Computed values

Zn diffusion along the coincidence interface of Rh(111) with Ti-terminated TiN(111), matched at 16:13 surface cells, rotated by 13.9°, TiN strained by -0.4% and -0.4% by RPBE (remark: the same calculation in r2SCAN missed its lab check; an idealized interface; metastable, as the host can rebuild around the defect) => energy of the pair of substitutional Zn and a vacancy on Rh sites above the most stable state of Zn there 1.31 eV